Calculated properties

B3LYP-D4/C-PCM predicts that the third transition state in the aqueous cleavage of the Hf-O bond of Hf(OH)2F-OHf(OH)3 (a cluster model of HfO2) by H2O2 (keeping its O-O bond) (3 further explicit waters, etchant at 1 mol/L, a path on which the metal first binds the new group; at this point: H transfer) has a length of the Hf–O bond to the leaving group of 2.165 Å and an unsigned wavenumber of the imaginary mode of 393 1/cm.

ωB97X-D3(BJ) gives the reactant complex of the gas-phase reaction Hf(CH3O)3Cp + cyclo[NHSiH2NHSiH2] → Hf(NHSiH2NHSiH2OCH3)(CH3O)2Cp (singlet; second reactant: a molecular model of a silazane ring of two Si; surface modeled: silicon nitride) a scissile Hf–O bond distance of 2.09 Å, a Mayer bond order (MBO) of the Hf–O bond cleaved during the reaction of 0.56, a scissile Si–N bond distance of 1.74 Å, a Mayer bond order (MBO) of the Si–N bond cleaved during the reaction of 1.06, a Hf–N distance (bond formed in the reaction) of 4.00 Å and a hafnium-nitrogen bond order from Mayer analysis for the bond that the reaction forms of 0.03.

B3LYP-D4/C-PCM gives the intermediate formed during F⁻-induced Hf–O scission of the HfO₂ model cluster Hf(OH)F₂-OHf(OH)₃ in water (3 further explicit waters, etchant at 1 mol/L, a path on which the metal first binds the new group; at this point: with the bond whole and a new group other than water on the metal) a length of the Hf–O bond to the leaving group of 2.187 Å.

B3LYP-D4/C-PCM predicts that the first intermediate of Hf–O bond scission in Hf(OH)₃-OHf(OH)₃ (HfO₂ cluster model) by H₃PO₄ in water (2 further explicit waters, etchant at 1 mol/L, a path on which the metal first binds the new group; at this point: with the bond whole and a new group other than water on the metal) has a length of the Hf–O bond to the leaving group of 2.005 Å.

B3LYP-D4/C-PCM predicts that the second transition state in the aqueous cleavage of the Hf-O bond of Hf(OH)3-OHf(OH)3 (a cluster model of HfO2) by HF (4 further explicit waters, etchant at 1 mol/L, a path on which the metal first binds the new group; at this point: 2 H transfers) has a length of the Hf–O bond to the leaving group of 2.316 Å and an unsigned wavenumber of the imaginary mode of 721 1/cm.

ωB97X-D3(BJ) predicts that the protolytic elimination of HCl from Hf(OH)Cl₃ + H₂O to form Hf(OH)₂Cl₂ in the gas phase has a new Hf–O bond length in the first product of 1.90 Å, a Mayer's bond order for the new hafnium-oxygen bond in the first-listed product of 1.09, a Hf Hirshfeld charge (first product) of 0.78 e, a H-Cl distance (new bond, second product) of 1.28 Å and a Mayer bond order of the new H-Cl bond in the second product of 0.99.

B3LYP-D4/C-PCM predicts that the third transition state in the aqueous cleavage of the Hf-O bond of Hf(OH)F₂-OHf(OH)₃ (a cluster model of HfO₂) by H₂O₂, with the O-O bond of H₂O₂ kept intact (3 further explicit waters, etchant at 1 mol/L, a path on which the metal first binds the new group; at this point: Hf-O breaks) has a length of the Hf–O bond to the leaving group of 3.125 Å and an unsigned wavenumber of the imaginary mode of 100 1/cm.